Simulation summary

r2SCAN meta-GGA gives Ti2AlC in P6_3/mmc (Mn+1AXn-type layered structure) a Bader charge of C (on the site beside 6 Ti) of -2.04 e, a Bader charge of Ti (on the site beside 3 C) of 1.42 e and a Bader charge of Al (on the site beside 6 Ti and 6 Al) of -0.80 e.

r²SCAN+rVV10 gives the etch step (*N)2(*NH)SiH + H2O(g) → (*N)2SiH(OH)···*NH2 (H2O adding across the Si-N back bond (to *NH)) on β-Si3N4(0001) surface with 6.0 Si-H and 6.0 NH groups per nm² (lateral cell size: 1.50 nm²) a change in the cell's outward dipole (with the products adsorbed, from the surface before the step) of -0.06 e Å.

DLPNO-CCSD(T)/CBS//B3LYP-D4 plus ωB97M-V/SMD solvation predicts that aqueous Si-N bond cleavage of SiF2-NH in the SiF2NH(SiH2NH) ring (silicon nitride cluster model) by HF with H3O⁺ (with 3 extra water molecules treated explicitly, 1 mol L⁻¹ preassembled etchant, via an associative pathway) (remark: this method missed its lab check; in ωB97M-V/SMD it lies below a neighboring minimum, so is no barrier from that side; a structure keeps a stray imaginary mode) has a Gibbs energy of the second transition state relative to the separated reactants (Si-N breaks, 25 °C) of -88.4 kJ/mol.

HSE06 hybrid DFT predicts that an adatom of vanadium on free-standing monolayer 2H-WS2 (remark: such sites, shapes and spins missed their lab check) has a net spin moment (charge +2) of 3 μB, a distance from the V atom to its nearest neighbour, S (charge +2) of 2.41 Å, a height of the V atom above the sheet's outer atomic plane (charge +2) of 1.54 Å, a Bader charge of the V atom (charge +2) of 1.35 e, a net spin moment (charge +1) of 4 μB and a distance from the V atom to its nearest neighbour, S (charge +1) of 2.42 Å.

HISS gives Sn on C's site next to a vacancy of C in C in Fd-3m (net spin 1 μB at charge -1 and 0 μB at charge -2) a mass-weighted displacement ΔQ between the charge states (-1/-2) of 0.18 amu^½ Å and a largest displacement of an atom between the charge states (-1/-2) of 0.01 Å.

RPBE on r²SCAN geometries predicts that amorphous Ru50Ta50 with one added Bi atom (atom relaxed after insertion at the largest voids, unweighted mean over sites) (remark: not checked against measurements; a learned potential made the glass; some hops don't start from their lowest state) has a solution energy at the easiest hop's saddle (against bulk Bi) of 3.34 eV.

r2SCAN meta-GGA gives an O atom (bonded to 3 Ga at 1.84 to 1.87 Å) in amorphous Ga2O3 (a-Ga2O3) (quenched, defect-free, sample ID 6) (remark: such values missed their lab check; a learned potential made the glass) a quadrupole coupling C_Q of ¹⁷O of 5.02 MHz and a field-gradient asymmetry η of 0.23.

PBEsol on HSE06 geometries gives Si on Hf's site next to Si on Hf's site in HfSiO4 in I41/amd (charge +1, spin 1/2, about C1 symmetry, nucleus: Si with 4 O at 1.60 to 1.71 Å, part of the defect, 7.07 Å from the atom with the most spin) (remark: the isotropic part lacks core polarization) an isotropic ²⁹Si hyperfine coupling a of 0.03 MHz and an axial ²⁹Si hyperfine coupling b (A∥ = a + 2b) of -0.04 MHz.

BEEF-vdW on rev-vdW-DF2 geometries gives an ordered monolayer of the alkyne C10H18 (R-C≡CH → RCC* + ½ H2, R = octyl) on clean Al(111) (4.15 molecules/nm², 2 per cell) (remark: not checked against measurements; a thicker slab binds a little more weakly) a reaction energy per molecule (from the uncoated surface and the gas, negative if favourable) of -0.77 eV.

r²SCAN+rVV10 gives the band of the O-H stretch of weakly hydrogen-bonded OH bonded to Si (the highest in wavenumber of 3 such; one mode per cell) at the reacting site after the step Hf-O-H* + TiCl4 → Hf-O-TiCl3* + HCl (earlier: HfCl4 binds at O-H and loses Cl as HCl, then H2O replaces the grafted group's Cl with OH, releasing HCl (three times)) on OH-terminated α-cristobalite SiO2(101) with 4.9 single Si-OH groups per nm² (slab model with a cell area of 1.6 nm²) (remark: the product may have lower forms) a mean length of the stretching bonds of 0.964 Å, a Cartesian force constant between the bond's two atoms (along the bond) of 49.1 eV/Å² and a hydrogen-bond length from H to O of 2.58 Å.

GGA-PBEsol gives He at an interstitial site (He_i) in anatase (TiO2) (in the lowest-energy configuration along its migration path) (remark: not checked against measurements) a relaxation volume (charge 0) of 2.4 Å³.

r²SCAN molecular dynamics gives one impact of a neutral 5 eV F atom on fluorinated monoclinic HfO2(-111), with 18.3 F per nm² (incident along the normal, aimed at a point 0.1 Å from the highest Hf atom, on a line that passes 0.54 Å from F 1.8 Å above the top and 0.10 Å from Hf at the top, slab at 0 K, depths below the host's highest atom, negative above it) (remark: one trajectory, not a mean) a depth of the projectile (at 73.8 fs) of -2.17 Å, a depth of the projectile (at 92.6 fs) of -1.72 Å, a depth of the projectile (at 121 fs) of -1.48 Å, a depth of the projectile (at 148 fs) of -1.07 Å, a depth of the projectile (at 190 fs) of -1.38 Å and a depth of the projectile (at 229 fs) of -1.25 Å.